r²SCAN on r²SCAN+rVV10 geometries run on unsupported (101) nanosheet comprising 6 cationic layers of t-HfO2 (P42/nmc), orientation given for a 3.6 × 3.6 × 5.2 Å bulk cell, uncapped, dysprosium doping in the second cation plane, 2 Dy in place of Hf with 1 oxygen vacancy per 45 Å² cell (remark: the same calculation in r2SCAN+rVV10 missed its lab check; the doped film is only metastable; the doped film is only metastable with the dopants in the middle) finished: segregation energy from the film's middle (negative if favorable) = -0.493 eV per Dy